With r2SCAN, we obtain for Mo₃NiRh₂ (P6̄m2) a calculated E_gap of 0.00 eV.

Calculations on AlBa (P1̄) with PBEsol yield a calculated E_gap of 0.00 eV.

Calculations on ordered Ti₂Zn₀.₅Cd₀.₅ (Pmmn) with HSE06 yield a calculated E_gap of 0.00 eV.

With HSE06, we obtain for lakargiite (calcium zirconate) (+1.6% biaxial strain in the (010) plane) a calculated E_gap of 5.56 eV.